Computed values

optB86b-vdW gives Ta3Cu2 in #139 a V/N of 15.6 Å³/atom.